## the gas-phase oxidative addition Rh(acac)(CO) + CH3CH2I → Rh(C2H5)(acac)I(CO), acac: acetylacetonate
ωB97X-D3(BJ) results
activation entropy at 298 K and 1 bar relative to the separated reactants on the singlet surface: -182.4 J/(mol K)
zero-point energy correction to the activation enthalpy from separated reactants (singlet pathway): -0.3 kJ mol⁻¹

## gas-phase abstraction TiCpCl3 + SiH3 → TiCpCl2 + SiH3Cl
ωB97X-D3(BJ) results
ΔS‡(298 K, 1 bar) relative to separated reactants on the doublet surface: -156.6 J/(mol K)
ZPVE term in the enthalpy barrier for the doublet channel with respect to infinitely separated reactants: 3.4 kJ mol⁻¹

## gas-phase reaction CH3C(O)OH + SiH(NH2)3 → H2 + Si(NH2)3(OC(O)(CH3)), second reactant: a molecular model of a hydride on nitride; surface modeled: silicon nitride
ωB97X-D3(BJ) results
activation entropy at 298 K and 1 bar relative to the separated reactants on the singlet surface: -186.1 J/(mol K)
zero-point energy correction to the activation enthalpy from separated reactants (singlet pathway): 2.6 kJ mol⁻¹

## gas-phase reaction SiCl3(CH2CH2CH3) + cyclo[OSiH2OSiH2OSiH2] → SiCl2(CH2CH2CH3)(OSiH2OSiH2OSiH2Cl), second reactant: a molecular model of a siloxane ring of three Si; surface modeled: silica
ωB97X-D3(BJ) results
activation entropy at 298 K and 1 bar relative to the separated reactants on the singlet surface: -194.3 J/(mol K)
zero-point energy correction to the activation enthalpy from separated reactants (singlet pathway): 4.4 kJ mol⁻¹

## addition reaction RuO4 + NH3 → RuO2(NH2O)(OH) in the gas phase
ωB97X-D3(BJ) results
activation entropy at 298 K and 1 bar relative to the separated reactants on the singlet surface: -134.7 J/(mol K)
zero-point energy correction to the activation enthalpy from separated reactants (singlet pathway): 3.6 kJ mol⁻¹

## gas-phase protolysis Ir(acac)3 + HCl → Ir(acac)2Cl + Hacac, Hacac: acetylacetone (enol), acac: acetylacetonate
ωB97X-D3(BJ) results
activation entropy at 298 K and 1 bar relative to the separated reactants on the singlet surface: -136.4 J/(mol K)
zero-point energy correction to the activation enthalpy from separated reactants (singlet pathway): 8.6 kJ mol⁻¹

## abstraction reaction InF3 + CH3 → InF2 + CH3F in the gas phase
ωB97X-D3(BJ) results
ΔS‡(298 K, 1 bar) relative to separated reactants on the doublet surface: -100.9 J/(mol K)
ZPVE term in the enthalpy barrier for the doublet channel with respect to infinitely separated reactants: 9.4 kJ mol⁻¹

## gas-phase reaction SiCl3(CH2CH2CH3) + Si(OH)(NH2)3 → Si(NH2)3(OSiCl2(CH2CH2CH3)) + HCl, second reactant: a molecular model of a silanol on nitride; surface modeled: silicon nitride
ωB97X-D3(BJ) results
activation entropy at 298 K and 1 bar relative to the separated reactants on the singlet surface: -193.6 J/(mol K)
zero-point energy correction to the activation enthalpy from separated reactants (singlet pathway): -0.7 kJ mol⁻¹

## exchange reaction CrO2Cl2(g) + Zn(C2H5)2(g) → CrO2(C2H5)Cl(g) + Zn(C2H5)Cl(g)
ωB97X-D3(BJ) results
activation entropy at 298 K and 1 bar relative to the separated reactants on the singlet surface: -184.9 J/(mol K)
zero-point energy correction to the activation enthalpy from separated reactants (singlet pathway): 2.3 kJ mol⁻¹

## gas-phase reaction Al(CH3CH(CH3)O)(CH3)2 + cyclo[CH2SiH2CH2SiH2] → Al(CH2SiH2CH2SiH2CH3)(CH3CH(CH3)O)(CH3), second reactant: a molecular model of a carbosilane ring of two Si; surface modeled: a low-k organosilicate
ωB97X-D3(BJ) results
remark: another of the model's groups binds in the highest saddle, which may lie too low
activation entropy at 298 K and 1 bar relative to the separated reactants on the singlet surface: -213.4 J/(mol K)
zero-point energy correction to the activation enthalpy from separated reactants (singlet pathway): 8.1 kJ mol⁻¹

## gas-phase reaction MoH2Cp2 + Si(OH)(NH2)3 → MoH2(OSi(NH2)3)Cp + CpH, second reactant: a molecular model of a silanol on nitride; surface modeled: silicon nitride
ωB97X-D3(BJ) results
activation entropy at 298 K and 1 bar relative to the separated reactants on the singlet surface: -197.8 J/(mol K)
zero-point energy correction to the activation enthalpy from separated reactants (singlet pathway): -6.3 kJ mol⁻¹

## the gas-phase reaction HfCl4 + Si(OSiH3)3 → HfCl3 + SiCl(OSiH3)3, second reactant: a molecular model of an E′ centre, which is a threefold Si with an unpaired electron; surface modeled: silica
ωB97X-D3(BJ) results
remark: another of the model's groups binds in the highest saddle, which may lie too low
ΔS‡(298 K, 1 bar) relative to separated reactants on the doublet surface: -217.9 J/(mol K)
ZPVE term in the enthalpy barrier for the doublet channel with respect to infinitely separated reactants: 6.8 kJ mol⁻¹

## gas-phase reaction HfI4 + Si(OH)(OSiH3)3 → Hf(OSi(OSiH3)3)I3 + HI, second reactant: a molecular model of a lone silanol; surface modeled: silica
ωB97X-D3(BJ) results
remark: another of the model's groups binds in the highest saddle, which may lie too low
activation entropy at 298 K and 1 bar relative to the separated reactants on the singlet surface: -231.2 J/(mol K)
zero-point energy correction to the activation enthalpy from separated reactants (singlet pathway): -8.0 kJ mol⁻¹

## gas-phase reaction Rh(CH2CHCH2)(CO)2 + HCl → RhCl(CO)2 + CH3CHCH2
ωB97X-D3(BJ) results
activation entropy at 298 K and 1 bar relative to the separated reactants on the singlet surface: -144.4 J/(mol K)
zero-point energy correction to the activation enthalpy from separated reactants (singlet pathway): 1.7 kJ mol⁻¹

## gas-phase abstraction pathway from SiH(CH3)3 + H to Si(CH3)3 + H2
ωB97X-D3(BJ) results
ΔS‡(298 K, 1 bar) relative to separated reactants on the doublet surface: -84.3 J/(mol K)
ZPVE term in the enthalpy barrier for the doublet channel with respect to infinitely separated reactants: -4.1 kJ mol⁻¹

## gas-phase protolysis CoCp(CO)2 + HI → CoI(CO)2 + CpH
ωB97X-D3(BJ) results
activation entropy ΔS‡ at 298 K and 1 bar (triplet pathway, relative to isolated reactants): -118.3 J/(mol K)
change in zero-point energy on going from the free reactants to the triplet transition state: -12.2 kJ mol⁻¹

## Ir(acac)(CO)2 + H2 → IrH2(acac)(CO)2 (oxidative addition, gas phase), acac: acetylacetonate
ωB97X-D3(BJ) results
activation entropy at 298 K and 1 bar relative to the separated reactants on the singlet surface: -104.8 J/(mol K)
zero-point energy correction to the activation enthalpy from separated reactants (singlet pathway): 9.1 kJ mol⁻¹

## gas-phase reaction Rh(CH2CHCH2)(CO)2 + CH3OH → Rh(CH3O)(CO)2 + CH3CHCH2
ωB97X-D3(BJ) results
activation entropy at 298 K and 1 bar relative to the separated reactants on the singlet surface: -163.1 J/(mol K)
zero-point energy correction to the activation enthalpy from separated reactants (singlet pathway): -7.2 kJ mol⁻¹

## gas-phase conversion of Rh(CH2CHCH2)3 to Rh(CH2CHCH2)2(SiH3) via silylation by Si2H6 with release of SiH3CH2CHCH2
ωB97X-D3(BJ) results
activation entropy at 298 K and 1 bar relative to the separated reactants on the singlet surface: -176.8 J/(mol K)
zero-point energy correction to the activation enthalpy from separated reactants (singlet pathway): 10.8 kJ mol⁻¹

## gas-phase silylation Al(CH3CH(CH3)O)(CH3)2 + SiH4 → Al(SiH3)(CH3)2 + CH3CH(CH3)OH
ωB97X-D3(BJ) results
activation entropy at 298 K and 1 bar relative to the separated reactants on the singlet surface: -153.9 J/(mol K)
zero-point energy correction to the activation enthalpy from separated reactants (singlet pathway): -0.4 kJ mol⁻¹

## gas-phase silylation Si(CH3)3(N(CH3)2) + SiH4 → CH3Si(CH3)2SiH3 + HN(CH3)2
ωB97X-D3(BJ) results
activation entropy at 298 K and 1 bar relative to the separated reactants on the singlet surface: -154.5 J/(mol K)
zero-point energy correction to the activation enthalpy from separated reactants (singlet pathway): 14.8 kJ mol⁻¹

## gas-phase abstraction pathway from SiH(CH3)3 + O to SiH(CH2)(CH3)2 + OH
ωB97X-D3(BJ) results
activation entropy ΔS‡ at 298 K and 1 bar (triplet pathway, relative to isolated reactants): -109.5 J/(mol K)
change in zero-point energy on going from the free reactants to the triplet transition state: -15.7 kJ mol⁻¹

## Rh(CH2CHCH2)(CO)2 + SiH2Cl2 → RhH(CH2CHCH2)(SiHCl2)(CO)2 (gas phase, oxidative addition)
ωB97X-D3(BJ) results
activation entropy at 298 K and 1 bar relative to the separated reactants on the singlet surface: -186.9 J/(mol K)
zero-point energy correction to the activation enthalpy from separated reactants (singlet pathway): 3.7 kJ mol⁻¹

## gas-phase reaction Hf(CH3)2Cp2 + cyclo[CH2SiH2CH2SiH2] → Hf(CH2SiH2CH2SiH2(cyclo[CHCHCHCHCH]))(CH3)2Cp, second reactant: a molecular model of a carbosilane ring of two Si; surface modeled: a low-k organosilicate
ωB97X-D3(BJ) results
remark: another of the model's groups binds in the highest saddle, which may lie too low
activation entropy at 298 K and 1 bar relative to the separated reactants on the singlet surface: -201.4 J/(mol K)
zero-point energy correction to the activation enthalpy from separated reactants (singlet pathway): 7.4 kJ mol⁻¹